Calculated properties

Crystal	System	Theory	Remark	ω<sub>max</sub> of H (harmonic) [1/cm]	Bader charge of H [e]
H interstitial in amorphous In-Zn-O (In:Zn = 1:5)	charge -1, with H bonded to Zn at 1.63 Å, In at 1.88 Å, Zn at 2.18 Å, and 2.56 Å from the nearest O	r2SCAN meta-GGA	a learned potential made the glass; this method's wavenumbers just missed their lab check	1748	-0.45
H at an interstitial site in amorphous In-Ga-Zn oxide (In:Ga:Zn = 5:1:3 at. ratio)	H attached to both Zn (1.62 Å) and In (1.89 Å), 2.71 Å from the closest O, charge state q = -1	r2SCAN meta-GGA	a learned potential made the glass; this method's wavenumbers just missed their lab check	1788	-0.43
H at an interstitial site in amorphous In-Ga-Zn oxide (In:Ga:Zn = 1:3:6 at. ratio)	H attached to Zn (1.57 Å) and a second Zn (1.88 Å), 2.35 Å from the closest O, charge state q = -1	r2SCAN meta-GGA	a learned potential made the glass; this method's wavenumbers just missed their lab check	1793	-0.41
interstitial H in amorphous InGaZnO4 of low density (4.75 g/cm³)	charge -1, with H bonded to In at 1.86 Å, Zn at 1.87 Å, In at 2.27 Å, and 2.41 Å from the nearest O	r2SCAN meta-GGA	a learned potential made the glass; this method's wavenumbers just missed their lab check	1321	-0.43
H at an O vacancy site in amorphous In Zn oxide with In and Zn in the atomic ratio 1:1	charge -1, with H bonded to Zn at 1.60 Å, In at 2.02 Å, Zn at 2.09 Å, and 2.44 Å from the nearest O	r2SCAN meta-GGA	a learned potential made the glass; this method's wavenumbers just missed their lab check	1724	-0.47
an O vacancy holding one H in amorphous In-Ga-Zn oxide (In:Ga:Zn = 1:3:2)	charge -1, with H bonded to Ga at 1.58 Å, and 2.57 Å from the nearest O	r2SCAN meta-GGA	a learned potential made the glass; this method's wavenumbers just missed their lab check	1802	-0.45
H interstitial in amorphous Ga-Zn-O (Ga:Zn = 1:5)	charge q = -1, H threefold coordinated to Zn at 1.67, 1.74 and 2.22 Å, with its closest O 2.41 Å away	r2SCAN meta-GGA	a learned potential made the glass; this method's wavenumbers just missed their lab check	1468	-0.44
V_O containing one H in amorphous In_2Ga_3Zn_1O_x	H attached to Ga (1.62 Å) and a second Ga (2.16 Å), 2.55 Å from the closest O, charge state q = +1	r2SCAN meta-GGA	a learned potential made the glass; this method's wavenumbers just missed their lab check	1681	-0.48
H interstitial in amorphous In-Zn-O (In:Zn = 2:1)	H attached to Zn (1.61 Å) and a second Zn (1.74 Å), 2.57 Å from the closest O, charge state q = -1	r2SCAN meta-GGA	a learned potential made the glass; this method's wavenumbers just missed their lab check	1590	-0.41
H at an O vacancy site in amorphous In Ga oxide with In and Ga in the atomic ratio 2:1	H attached to In (1.79 Å) and a second In (2.02 Å), 2.83 Å from the closest O, charge state q = -1	r2SCAN meta-GGA	a learned potential made the glass; this method's wavenumbers just missed their lab check	1566	-0.42
H at an interstitial site in amorphous In-Ga-Zn oxide (In:Ga:Zn = 2:1:3 at. ratio)	H attached to both Zn (1.75 Å) and In (1.88 Å), 2.90 Å from the closest O, charge state q = -1	r2SCAN meta-GGA	a learned potential made the glass; this method's wavenumbers just missed their lab check	1417	-0.43
interstitial H in amorphous In-Zn oxide (In:Zn = 1:2)	charge -1, with H bonded to Zn at 1.64 Å, In at 2.18 Å, and 2.56 Å from the nearest O	r2SCAN meta-GGA	a learned potential made the glass; this method's wavenumbers just missed their lab check	1404	-0.45
an O vacancy holding one H in amorphous In-Sn-Zn oxide (In:Sn:Zn = 3:1:2)	charge -1, with H bonded to In at 1.86 Å, Zn at 1.91 Å, and 2.58 Å from the nearest O	r2SCAN meta-GGA	a learned potential made the glass; this method's wavenumbers just missed their lab check	1423	-0.46
H at an interstitial site in amorphous In-Ga-Zn oxide (In:Ga:Zn = 5:1:6 at. ratio)	H attached to Zn (1.66 Å) and a second Zn (1.79 Å), 2.59 Å from the closest O, charge state q = -1	r2SCAN meta-GGA	a learned potential made the glass; this method's wavenumbers just missed their lab check	1462	-0.44
H at an interstitial site in amorphous In-Ga-Zn oxide (In:Ga:Zn = 2:1:2 at. ratio)	H attached to both In (1.80 Å) and Zn (1.80 Å), 2.48 Å from the closest O, charge state q = -1	r2SCAN meta-GGA	a learned potential made the glass; this method's wavenumbers just missed their lab check	1533	-0.38
H at an interstitial site in amorphous In-Ga-Zn oxide (In:Ga:Zn = 4:1:1 at. ratio)	H attached to both Ga (1.60 Å) and Zn (1.84 Å), 2.45 Å from the closest O, charge state q = -1	r2SCAN meta-GGA	a learned potential made the glass; this method's wavenumbers just missed their lab check	1802	-0.45
an O vacancy holding one H in amorphous In-Sn oxide (In:Sn = 9:1)	charge -1, with H bonded to In at 1.90 Å, In at 2.02 Å, and 2.64 Å from the nearest O	r2SCAN meta-GGA	a learned potential made the glass; this method's wavenumbers just missed their lab check	1326	-0.48
interstitial H in amorphous In-Ga-Zn oxide (In:Ga:Zn = 10:1:1)	charge -1, with H bonded to In at 1.78 Å, In at 1.98 Å, and 2.61 Å from the nearest O	r2SCAN meta-GGA	a learned potential made the glass; this method's wavenumbers just missed their lab check	1693	-0.43
substitutional hydrogen on an oxygen site (H_O) in amorphous Ga<sub>2</sub>O<sub>3</sub>	total charge -1, r(Ga–H) = 1.52 Å, r(H···O) = 2.39 Å to the nearest O	r2SCAN meta-GGA	a learned potential made the glass; this method's wavenumbers just missed their lab check	2074	-0.35
interstitial H in amorphous In-Ga-Sn-Zn oxide (In:Ga:Sn:Zn = 2:1:1:2)	charge -1, with H bonded to Zn at 1.69 Å, In at 1.80 Å, and 2.28 Å from the nearest O	r2SCAN meta-GGA	a learned potential made the glass; this method's wavenumbers just missed their lab check	1745	-0.44
H at an interstitial site in amorphous In-Ga-Zn oxide (In:Ga:Zn = 2:1:1 at. ratio)	H attached to both Zn (1.54 Å) and Ga (2.05 Å), 2.33 Å from the closest O, charge state q = -1	r2SCAN meta-GGA	a learned potential made the glass; this method's wavenumbers just missed their lab check	1874	-0.42
an O vacancy holding one H in amorphous In-Ga-Zn oxide (In:Ga:Zn = 1:2:1)	charge -1, with H bonded to In at 1.76 Å, Zn at 1.94 Å, and 2.67 Å from the nearest O	r2SCAN meta-GGA	a learned potential made the glass; this method's wavenumbers just missed their lab check	1656	-0.39
an O vacancy holding one H in amorphous In-Ga oxide (In:Ga = 1:5)	charge +1, with H bonded to Ga at 1.60 Å, Ga at 1.94 Å, and 2.30 Å from the nearest O	r2SCAN meta-GGA	a learned potential made the glass; this method's wavenumbers just missed their lab check	1803	-0.48
H at an O vacancy site in amorphous Ga Zn oxide with Ga and Zn in the atomic ratio 2:1	H attached to both Ga (1.61 Å) and Zn (1.69 Å), 2.41 Å from the closest O, charge state q = -1	r2SCAN meta-GGA	a learned potential made the glass; this method's wavenumbers just missed their lab check	1938	-0.45
H at an interstitial site in amorphous In-Ga-Zn oxide (In:Ga:Zn = 2:2:1 at. ratio)	total charge -1, r(In–H) = 1.72 Å, r(H···O) = 2.38 Å to the nearest O	r2SCAN meta-GGA	a learned potential made the glass; this method's wavenumbers just missed their lab check	1790	-0.36
V_O containing one H in amorphous In_3Ga_1Zn_1O_x	H attached to In (1.97 Å) and a second In (2.05 Å), 2.55 Å from the closest O, charge state q = +1	r2SCAN meta-GGA	a learned potential made the glass; this method's wavenumbers just missed their lab check	1192	-0.48
H interstitial in amorphous Ga-Zn-O (Ga:Zn = 1:1)	H attached to both Ga (1.64 Å) and Zn (1.73 Å), 2.44 Å from the closest O, charge state q = -1	r2SCAN meta-GGA	a learned potential made the glass; this method's wavenumbers just missed their lab check	1771	-0.45
V_O containing one H in amorphous In_1Ga_4Zn_1O_x	H attached to Ga (1.76 Å) and a second Ga (1.77 Å), 2.67 Å from the closest O, charge state q = +1	r2SCAN meta-GGA	a learned potential made the glass; this method's wavenumbers just missed their lab check	1309	-0.47
H interstitial in amorphous In-Ga-O (In:Ga = 1:2)	H attached to both Ga (1.69 Å) and In (1.91 Å), 2.41 Å from the closest O, charge state q = -1	r2SCAN meta-GGA	a learned potential made the glass; this method's wavenumbers just missed their lab check	1668	-0.47